{"compound": "Rb₃IrH₆", "space_group": "Fm3̄m", "method": "DFT (r2SCAN)", "K0 [GPa]": 27}
{"compound": "Y2RuSnSi", "space_group": "C2/m", "method": "DFT (r2SCAN)", "Drude plasma energy ħΩ_p [eV]": 2.18, "root-mean-square Fermi velocity [×10⁵ m/s]": 2.75, "electrical resistivity times electron MFP [×10⁻¹⁶ Ω m²]": 30.7, "lowest Drude plasma frequency [eV]": 1.62, "largest intraband plasma frequency [eV]": 2.58, "product of resistivity and electron mean free path along the most favourable axis [×10⁻¹⁶ Ω m²]": 22.0}
{"compound": "Na₁₄Fe₂O₉", "space_group": "P1̄", "method": "r2SCAN+U", "local magnetic moment on Fe [Bohr magnetons]": 3.30}
{"compound": "Rb3Tl2S4", "space_group": "C2/c", "method": "r2SCAN+rVV10", "Drude plasma energy ħΩ_p [eV]": 1.35, "root-mean-square Fermi velocity [×10⁵ m/s]": 2.45, "electrical resistivity times electron MFP [×10⁻¹⁶ Ω m²]": 70.7, "lowest Drude plasma frequency [eV]": 0.30, "largest intraband plasma frequency [eV]": 2.21, "product of resistivity and electron mean free path along the most favourable axis [×10⁻¹⁶ Ω m²]": 26.8}
{"compound": "CsCaBiO₃", "space_group": "P2₁/m", "method": "r2SCAN+rVV10", "hole effective mass along the b axis [m₀]": 0.35}
{"compound": "Pt₂AuB", "space_group": "R3m", "method": "DFT (r2SCAN)", "distance between the nearest platinum and boron atoms [Å]": 2.14, "distance between the nearest platinum and gold atoms [Å]": 2.83}
{"compound": "Fe₂B₇", "space_group": "Pbam", "method": "hybrid DFT (HSE06)", "theoretical energy band gap [eV]": 0.00}
{"compound": "ZrAgAl", "space_group": "Pnma", "method": "DFT (r2SCAN)", "lightness (L*)": 77, "CIELAB red-green coordinate a*": 2, "yellowness (b*)": 3, "CIELAB chroma C*": 3}
{"compound": "Y₄Zn₂S", "space_group": "C2/m", "method": "DFT (r2SCAN)", "Fermi-level density of states [per eV per atom]": 0.49}
{"compound": "ScMg₈", "space_group": "I4/mmm", "method": "DFT (r2SCAN)", "remark": "metallic, and in good metals electrons carry most of the heat", "ratio of bulk to shear moduli (K/G)": 2.15, "longitudinal elastic wave velocity (vl) [km s⁻¹]": 5.90, "transverse acoustic velocity [km s⁻¹]": 3.16, "Debye-averaged speed of sound [km s⁻¹]": 3.53, "T_Debye [K]": 371, "minimum lattice thermal conductivity κ_min [W/m·K]": 0.85}
{"compound": "Rh4Zn2SnGe", "space_group": "P4/mmm", "method": "hybrid DFT (HSE06)", "theoretical energy band gap [eV]": 0.00}
{"compound": "V₂Pd₈Cu", "space_group": "C2/m", "method": "DFT (r2SCAN)", "Fermi-level density of states [per eV per atom]": 0.75}